CdCl2O2Pb2 (space group C2/m), atomically thin sheet, number of layers: 2; HSE06 hybrid DFT; theoretical E_g (direct): 3.646 eV
BaCa3W2O6F8 (space group P1); PET-OMAD-S (machine-learned potential) (remark: doubtful: the cell and its end members may not have kept one structure); mixing energy relative to Ba2WO3F4 and Ca2WO3F4 in the Cc structure: -12.43 meV per atom
Cl4FeLi (space group I-4), (100) slab, thickness t = 8.4 Å; DFT (PBEsol); ionization potential: 7.45 eV
AuIn (space group P63/mmc); r2SCAN+SOC; near-Fermi-level density of states (DOS, window half-width ≈ 0.4 eV): 0.396 states/eV per atom
cobaltic chloride, neutral chlorine-on-cobalt antisite defect (ClCo) in a sheet, cell size N_atoms = 32; HSE06 hybrid DFT; ionization potential: 7.81 eV
Al2O3 (space group C2/c), (110) surface, 9.3 Å film; LAK; ionization potential: 8.09 eV
Nb14WFe (space group P4/mmm), neutral Nb vacancy (site 5 of 5), 32-atom cell; r2SCAN meta-GGA; near-Fermi-level density of states (DOS, window half-width ≈ 0.4 eV): 1.052 states/eV per atom; spin polarisation near the Fermi level: -3.11 %; net spin magnetic moment per cell: 2.102 μB; max. atomic spin moment m_s: 2.699 μB
As2Cs2In2O (space group C2/m); HSE06 hybrid DFT; theoretical max. energy gap near E_F: 1.684 eV; theoretical energy separation between the highest filled and lowest empty states: 1.684 eV
AgAl4Co4Cu3Ni4 (space group Immm); HSE06 hybrid DFT (remark: doubtful); E_f: -0.24 eV per atom
MgSn2 (space group R32), zinc dopant on a magnesium site (ZnMg), on 1 of 8 sublattice sites; DFT (PBEsol); ΔE_sub: 0.57 eV
YRhBC (space group P4/nmm), O substituting for C, 1 in 8; r2SCAN+D3(BJ)-ATM; near-Fermi-level density of states (DOS, window half-width ≈ 0.4 eV): 0.316 states/eV per atom
cubic trivanadium silicide, ruthenium dopant on a vanadium site (Ru_V), on 1 of 24 sublattice sites; DFT (PBEsol); near-Fermi-level density of states (DOS, window half-width ≈ 0.4 eV): 1.123 states/eV per atom
AlLa2Pd6 (space group P-3m1); DFT (PBEsol); near-Fermi-level density of states (DOS, window half-width ≈ 0.2 eV): 0.270 states/eV per atom; G_Hill: 42.36 GPa; Hill-averaged Young's modulus: 114.0 GPa; single-crystal elastic constant C11: 205.1 GPa; single-crystal elastic constant C12: 89.45 GPa; single-crystal elastic constant C13: 90.31 GPa
La2Rh3PdGa4 (space group C222), Ge substituting for Ga (site 1 of 3), 1 in 12; DFT (PBEsol); c lattice constant: 10.20 angstrom; ⟨d⟩ from the doped site to its 4 NNs: 2.485 angstrom; relative change in volume per atom: -0.015 %
Ag4Au5Ge (space group P4/mmm), (101) slab, thickness t = 11.4 Å; DFT (PBEsol); E_surf: 1.08 J/m²
Cl6KRe (space group Fm-3m); r2SCAN meta-GGA; near-Fermi-level density of states (DOS, window half-width ≈ 0.4 eV): 0.512 states/eV per atom; spin polarisation near the Fermi level: 99.95 %; max. atomic spin moment m_s: 1.654 μB